Calculated properties

amorphous In-Ga-O with In:Ga = 3:1, O atom (bonded to 4 In at 2.17 to 2.31 Å), defect-free, quenched sample 6; HSE06 on r2SCAN geometries (remark: such values missed their lab check; a learned potential made the glass); quadrupole coupling C_Q of ¹⁷O -1.89 MHz
adsorbate-free W(110), band of the C-H stretch of CH bonded to two C and W (the highest in wavenumber of 3 such; 2 modes per cell) at the reacting site after the step aniline → NHPh* + H* (aniline dissociates at a bond to H), 1.1 nm² cell; r2SCAN+rVV10 (remark: such values missed their lab check in r2SCAN+rVV10; the product may have lower forms); harmonic wavenumber of the band's lowest mode 3150 cm-1; harmonic wavenumber of the band's highest mode 3156 cm-1
amorphous Ga-Zn oxide (Ga:Zn = 2:1), Zn atom (bonded to 4 O and 1 H; to 5 O without the defect; 2.00 Å from the defect) at an O vacancy holding one H (charge -1; as H on metal; the missing O was bonded to 2 Ga and 1 Zn; nearest metals Ga at 1.7 Å, Zn at 2.0 Å, Ga at 2.5 Å, Zn at 3.0 Å and Ga at 3.1 Å); LAK on r2SCAN geometries (remark: such values missed their lab check; a learned potential made the glass; metals trap two of the electrons); quadrupole coupling C_Q of ⁶⁷Zn 33.5 MHz
surface reaction CH3OH(ads) → CH3O(ads) + H(ads) on Cp-covered Rh(111) (1.9 Cp nm⁻²), 1.57 nm² cell; r2SCAN+rVV10//rev-vdW-DF2 (remark: not checked against measurements; the slab's lower magnetic state isn't used); reaction energy (each species adsorbed separately) -0.30 eV
TiAl3 (I4/mmm), interstitial S, most stable site, S next to 2 Ti and 4 Al, S taken from H2S with release of H2; PBEsol on rescaled r2SCAN geometries (remark: not checked against measurements); solution energy (without zero-point energy) 1.80 eV; solution energy (with zero-point energy from r2SCAN) 1.74 eV
hydroxylated α-cristobalite SiO2(101) (single silanols, 4.9 OH/nm²), C atom (in C6H15O6Si; bonded to H, 2 O and C) of the adsorbed product of the step O-Si(OEt)3* + O3 → O-Si(OEt)2(OCHMe-OOOH)* (earlier: Si(OEt)4 binds at O-H and loses OEt as EtOH), coverage 0.61 per nm²; PBEsol ΔSCF on r2SCAN+rVV10 geometries (remark: not checked against measurements; the product may have lower forms); core-level C 1s binding-energy shift (relative to C bonded to 2 H, O and C in gaseous Si(OEt)4) 2.04 eV
monoclinic ZrO2 (P21/c), Si on Zr's site next to Ti on Zr's site, charge 0, atom: O with 1 Si at 1.66 Å, 1 Zr at 2.20 Å and 1 Ti at 2.25 Å, 1.7 Å from the defect; PBEsol ΔSCF on r2SCAN geometries (remark: such values missed their lab check); core-level O 1s binding-energy shift (relative to the same site in the perfect crystal) 0.70 eV; core-level O 1s binding-energy shift (relative to the mean over O's sites in the perfect crystal) 0.48 eV
wurtzite AlN (10-10) slab model (space group P63mc, 6 cation layers, no substrate), 3×2 cell, bare, doped with 1 Sc for Al per 92 Å² cell, dopants in the outermost cation layer; r2SCAN+rVV10 (remark: not checked against measurements; the k-mesh can miss a band edge); ionisation energy (face near the dopants) 5.28 eV; ionisation energy (far face) 5.85 eV; electron affinity (face near the dopants) 2.26 eV; electron affinity (far face) 2.83 eV; computed band gap (counting any surface states) 3.0 eV
ligand-exchange pathway from NbI5 + TiCl4 to NbClI4 + TiCl3I in the gas phase; PBE0-D3(BJ)//ωB97X-D3(BJ) (remark: not checked against measurements); reaction enthalpy at 298 K 3.1 kJ/mol
HCOOH* → HCO* + OH* on CH2CHCHCH2-precovered Mo(110) (1.8 CH2CHCHCH2/nm²), 1.12 nm² cell; rev-vdW-DF2 (remark: not checked against measurements; the layer has a lower arrangement that the search missed); reaction energy (each species adsorbed separately) -1.50 eV
bare hexagonal La2O3(0001), surface O atom (bonded to 2 La, and to C of the adsorbate; 1.2 Å above the adsorbate-free surface's top heavy atom) beside reacted hexafluorobutadiene (split into 3 × F (on La) and C4F3 (on La and O)), coverage 0.83 per nm²; HSE06 ΔSCF on r2SCAN+rVV10 geometries (remark: its lab check passed, but had no case like this; other products may be lower; a little less sure, as it converged slowly); core-level O 1s binding energy (from the vacuum level of the adsorbate-free surface, calibrated to one measured line) 536.71 eV
post-reaction complex of the ligand exchange Co(CH2CHCH2)(CO)3 + Al(C2H5)3 → Co(C2H5)(CO)3 + Al(CH2CHCH2)(C2H5)2 in the gas phase, singlet; r2SCAN-D4//ωB97X-D3(BJ) (remark: not checked against measurements); enthalpy at 298 K relative to the separated reactants 19.2 kJ/mol
an O vacancy near the interface of GeO2 on Ge(001), 2.1 Å into the amorphous GeO2 from interface 1, total charge 0, reaction: Ge-Ge + H2O → Ge-OH + H-Ge; DFT (r2SCAN) (remark: one path at one site in one model; not checked against measurements); energy of the initial state relative to the neutral site alone and H2O in the gas -0.05 eV; energy of the final state relative to the neutral site alone and H2O in the gas 0.75 eV
Zn on Hf's site near the interface of amorphous HfO2 on amorphous InGaZnO4, 2.6 Å into the amorphous HfO2 from interface 2, at a site bonded to 6 O, Fermi level at the VBM of amorphous InGaZnO4, against hcp Zn and hcp Hf; hybrid DFT (HSE06) (remark: one site in one model; includes a wider rearrangement of the stack; not converged with the cell's size; a hybrid's energy for a metal is a doubtful reference; not checked against measurements); formation energy (charge +2) 6.63 eV; formation energy (charge +1) 7.15 eV
shorted metal-ferroelectric-metal structure of Pca2_1 Hf0.5Zr0.5O2(001) with Mo(110) as top and bottom electrodes, 8 cation planes thick, ordered alloy, bcc Mo strained to fit the film, abrupt single-domain model, polarization counted from cubic fluorite, with Ta in place of the metal of the electrode's first plane at its top interface, polarized toward the top interface, at the interface that the polarization points away from; r2SCAN+rVV10 (remark: not checked against measurements); areal density of contacts from the film's O to the electrode's Mo 18.9 per nm²; shortest length of contacts from the film's O to the electrode's Mo 2.07 Å; mean length of contacts from the film's O to the electrode's Mo 2.18 Å; areal density of contacts from the film's Zr to the electrode's Mo 13.9 per nm²; shortest length of contacts from the film's Zr to the electrode's Mo 2.93 Å; mean length of contacts from the film's Zr to the electrode's Mo 3.39 Å
bare Ir(111), intact adsorbed Ti(OMe)4, coverage 0.98 per nm²; r2SCAN on r2SCAN+rVV10 geometries; work function with the adsorbate 4.20 eV
reaction TaBr5(g) + Si2Cl6(g) → Ta(SiCl3)Br4(g) + SiBrCl3(g); ωB97X-D3(BJ) (remark: an atom bridges the metal and another atom in the product); Ta-Si distance (new bond in the first product) 2.57 Å; Ta-Si Mayer bond order (new bond in the first product) 0.86; Hirshfeld charge on the Ta in the first product 0.38 e
a-InGaZnO (In:Ga:Zn = 3:1:2), O atom (bonded to 1 In, 1 Ga and 2 Zn; 3.71 Å from the defect) at interstitial H (charge -1; as a hydroxyl; nearest metals Ga at 2.4 Å, Ga at 2.5 Å, In at 2.6 Å, In at 2.7 Å and Zn at 3.2 Å); LAK on r2SCAN geometries (remark: such values missed their lab check; a learned potential made the glass; it may ionize in a larger cell; metals trap two of the electrons, and in HSE06 such forms are almost never as stable as charge +1); quadrupole coupling C_Q of ¹⁷O -1.97 MHz
OH-terminated α-Al2O3(0001) with 15.3 bridging OH nm⁻², band of the skeletal bend at C bonded to three C and Ru (the lower in wavenumber of 2 such; one mode per cell) at the reacting site after the step O-H* + Ru(EtCp)2 → O-Ru(EtCp)* + EtCpH, 1.4 nm² cell; rev-vdW-DF2 (remark: such values missed their lab check in r2SCAN+rVV10; the product may have lower forms); harmonic wavenumber 572 cm-1
surface reaction NbF5_ad → NbF4_ad + F_ad on Si-terminated NbSi2(10-12) in the presence of 7.8 coadsorbed Cl per nm², 1.53 nm² cell; RPBE//rev-vdW-DF2 (remark: the layer has a lower arrangement that the search missed; the surface itself rearranges; counts from the reactant's rearranged layer; any barrier to entering the layer is left out); energy of the transition state relative to the gas-phase reactant 1.26 eV
non-polar Pbcn phase of HfO2 with 3.12% of the cations replaced by Ca and 6.25% by Nb, stress-free, one quasi-random Hf29Nb2CaO64 cell; DFT (LDA) (remark: not checked against measurements); computed band gap (counting any defect levels) 3.7 eV
monoclinic hafnium oxide (P21/c), Nb-on-Hf substitution, charge 0, spin 1/2, about C1 symmetry, nucleus: Nb with 7 O at 2.00 to 2.26 Å, part of the defect and with the most spin; r2SCAN on HSE06 geometries (remark: not checked against measurements); quadrupole coupling eQVzz/h of ⁹³Nb 119 MHz
AP-stacked bilayer MgBr2 along the sliding path from AbC AcB to AbC BaC, sites lettered from the bottom, anions in capitals; DFT (LDA) (remark: not checked against measurements); 2D elastic constant C11 of one layer 38.9 N/m; 2D elastic constant C12 of one layer 9.8 N/m
the aqueous conversion of [Zr(C4H3O6)(OH)2(H2O)2]⁻ (capped trigonal prismatic, singlet, ligand bound by 1 alcohol O, 1 alcohol OH and 1 carboxyl O, protonated at coordinated alcohol O) to [Zr(C4H3O6)(OH)2(H2O)]⁻ (octahedral, singlet, ligand bound by 1 alcohol O and 2 carboxyl O, protonated at alcohol O), balanced by liquid water; ligand, in any protonation state: L-tartrate; ωB97M-V/SMD//B3LYP-D4 with 12 explicit outer waters and a learned potential's vibrations (remark: not checked against measurements; unsure by about 10 kJ/mol); standard Gibbs energy change at 25 °C 36.0 kJ/mol
Ge(100)-p(2×2) (clean, buckled dimers), O atom (bonded to H and C; donating an H bond to O) of intact adsorbed hexafluoroacetylacetone (enol), coverage 0.78 per nm²; HSE06 ΔSCF on r2SCAN+rVV10 geometries (remark: not checked against measurements); core-level O 1s binding-energy shift (relative to O bonded to H and C in gaseous Hhfac) -3.18 eV
vacancy-compensated 12.5 cation% La-doped HfO2 in the polar Pca21 structure (3.12% of O sites vacant, layer-by-layer dopant filling of adjoining cation planes stacked along a), stress-free, Hf28La4O62 cell; DFT (PBEsol) (remark: not checked against measurements); Hill bulk modulus 201 GPa; Hill shear modulus 89 GPa
tetragonal ZrO2:Ba,W (P42/nmc, 6.25% Ba and 6.25% W relative to all cations), stress-free, one quasi-random Zr28Ba2W2O64 cell; HSE06 on r2SCAN+rVV10 geometries (remark: not checked against measurements; the tetragonal cell is distorted, and is tetragonal only on average); computed band gap (counting any defect levels) 4.3 eV
HCOO on the (0001) surface of ruthenium precovered with 9.8 oxygen atoms per nm², 1.02 nm² cell; r2SCAN+rVV10//rev-vdW-DF2 (remark: the same calculation in rev-vdW-DF2 missed its lab check on clean surfaces); formation energy (against H2O(g), CH4(g) and H2(g)) 0.97 eV; change in adsorption energy from the clean surface (positive if weaker) 0.24 eV
amorphous In-Zn-O with In:Zn = 1:5, O atom (bonded to 4 Zn; 3.23 Å from the defect) at interstitial H (charge +1; as a hydroxyl; nearest metals Zn at 2.2 Å, Zn at 2.3 Å, Zn at 2.5 Å, Zn at 2.8 Å and Zn at 2.9 Å); HSE06 on r2SCAN geometries (remark: such values missed their lab check; a learned potential made the glass); quadrupole coupling C_Q of ¹⁷O -1.71 MHz
wurtzite GaN (P63mc), Fe on Ga's site next to Li on Ga's site, charge -2, spin 5/2, about Cs symmetry, nucleus: Ga with 4 N at 1.88 to 1.99 Å, 3.14 Å from the atom with the most spin, mean of 2 alike; PBEsol on HSE06 geometries; quadrupole coupling eQVzz/h of ⁶⁹Ga -16.6 MHz; net spin on the atom (in its Voronoi cell) 0.025 electrons
transition-state structure for O diffusing into ZrSi2(021) (Si termination), axes c < a < b, the most weakly bound atom of an adsorbed layer of 4.9 O atoms/nm² (3 per cell), with the others left on the surface, between its most stable site on the surface and that up to 2.58 Å deep; rev-vdW-DF2; largest displacement of a host atom (in the cell, from all its O atoms together) 0.80 Å; strain energy of the host lattice (in the cell, from all its O atoms together) 2.23 eV
rhombohedral Bi2Se3 (R-3m), C on Se's site, on the 6c site with 3 Bi neighbours at a mean 2.85 Å; r2SCAN+rVV10 (remark: this charge state isn't settled); local moment on the C atom (charge -1, in its PAW sphere) 0.41 μB